First-principles data

[MACE-MPA-0 (machine-learned potential)] (11-20) RuBiO₃ surface (R3c), film 11.6 angstroms in thickness: surface formation energy = 0.85 J/m^2
[optB86b-vdW] hexagonal Laves phase Os₂Sc, titanium on the scandium site, 1 out of 12: DOS within ~0.4 eV of EF = 0.926 states/eV per atom
[LDA (VWN)] SnSSe (C2/m): calculated direct band gap = 0.877 eV
[MACE-MPA-0+D3(BJ) (machine-learned potential)] ordered In₀.₇₅Al₀.₂₅P₀.₇₅Sb₀.₂₅ (Cm): mean atomic volume = 26.2 Å³ per atom